Calculated properties

At the r²SCAN level, trigonal Au2In2Sn in P3m1 shows an a of 4.450 angstrom, a lattice parameter c of 7.118 angstrom, a ρ_calc of 10.10 g/cm3, a mean nearest-neighbour (NN) spacing of 2.820 angstrom and a Sn–neighbour distance averaged over the 11 closest atoms of 3.235 angstrom.
At the r²SCAN level, monoclinic Ti2Nb2C3 in C2/m shows an a of 10.20 angstrom, a b-axis lattice constant of 3.118 angstrom, a lattice parameter c of 5.386 angstrom, a ρ_calc of 6.247 g/cm3, a mean nearest-neighbour (NN) spacing of 2.131 angstrom and a β angle of the conventional unit cell of 99.57 degrees.
At the HSE06 level, hexagonal SnMgSeTe in P63mc shows an a of 4.239 angstrom, a lattice parameter c of 16.29 angstrom, a ρ_calc of 4.579 g/cm3, a mean nearest-neighbour (NN) spacing of 2.754 angstrom and a Sn–neighbour distance averaged over the 3 closest atoms of 2.960 angstrom.
At the PBEsol level, tetragonal Ta4FeP in P4/mcc shows an a of 6.059 angstrom, a lattice parameter c of 5.031 angstrom, a ρ_calc of 14.58 g/cm3, a mean nearest-neighbour (NN) spacing of 2.539 angstrom and a Fe–neighbour distance averaged over the 10 closest atoms of 2.544 angstrom. When it is measured, a = 6.101, c = 5.006 Å (Nb4CoSi type, X-ray diffraction) and the density is 14.45 g/cm³ (Nb4CoSi type, X-ray density, X-ray diffraction).
At the r²SCAN level, Sc2C in P-3m1 shows an a of 3.329 angstrom, a lattice parameter c of 5.664 angstrom, a ρ_calc of 3.113 g/cm3, a mean nearest-neighbour (NN) spacing of 2.284 angstrom and a Sc–neighbour distance averaged over the 3 closest atoms of 2.284 angstrom.
At the PBEsol level, rhombohedral BiInAs2 in R3m shows an a of 3.983 angstrom, a lattice parameter c of 21.40 angstrom, a ρ_calc of 8.026 g/cm3, a mean nearest-neighbour (NN) spacing of 2.857 angstrom and an As–neighbour distance averaged over the 6 closest atoms of 2.912 angstrom.
According to HSE06, InN in P42/mnm has an a of 6.052 angstrom, a lattice parameter c of 3.538 angstrom, a ρ_calc of 6.603 g/cm3, a mean nearest-neighbour (NN) spacing of 2.128 angstrom and an In–neighbour distance averaged over the 4 closest atoms of 2.159 angstrom. As measured, InN (wurtzite, P63mc) has a density of 6.88 g/cm³ (300 K).
At the r²SCAN level, Cr3Si in Pm-3n shows an a of 4.472 angstrom, a ρ_calc of 6.833 g/cm3, a mean nearest-neighbour (NN) spacing of 2.302 angstrom and a Cr–neighbour distance averaged over the 14 closest atoms of 2.599 angstrom. In the lab, Cr3Si (Pm-3n) shows a = 4.55 Å (Cr3Si type (A15)) and a density of 6.45 g/cm³ (cubic, theoretical density).
At the r²SCAN level, Mg2Cd4S4TeSe in Cm shows an a of 22.01 angstrom, a b-axis lattice constant of 4.217 angstrom, a lattice parameter c of 7.290 angstrom, a ρ_calc of 4.332 g/cm3, a mean nearest-neighbour (NN) spacing of 2.557 angstrom and a β angle of the conventional unit cell of 109.3 degrees.
At the HSE06+D3 level, an atomically thin sheet of SiP (two layers, turned 180°, P over Si) shows an a of 3.498 angstrom, a mean nearest-neighbour (NN) spacing of 2.253 angstrom, a separation of the outermost nuclei along the surface normal of 12.20 angstrom and a spacing d between monolayer centers in the bilayer of 7.844 angstrom.
At the PBEsol level, tetragonal AuInGeSe4 in I-4 shows an a of 5.645 angstrom, a lattice parameter c of 11.04 angstrom, a ρ_calc of 6.611 g/cm3, a mean nearest-neighbour (NN) spacing of 2.456 angstrom and a Se–neighbour distance averaged over the 3 closest atoms of 2.534 angstrom.
According to r²SCAN, A15 Mo3Si in Pm-3n has an a of 4.885 angstrom, a ρ_calc of 9.001 g/cm3, a mean nearest-neighbour (NN) spacing of 2.515 angstrom and a Si–neighbour distance averaged over the 12 closest atoms of 2.731 angstrom. Experiment gives it a = 4.898 Å (A15) and a density of 8.7 g/cm³ (A15).